Q: What does DFT (r2SCAN) give for rhombohedral NiPt2Ag (space group R3m)?
A: The E_f is -0.08 eV/atom.

Task: estimate the r2SCAN+rVV10 result for monoclinic ordered Sr0.5Ca0.5CeAs2 (space group P2/m).
Answer: formation energy relative to the convex hull 9 meV per atom, cohesive energy (E_coh) 4.64 eV/atom and density ρ 5.37 g/cm^3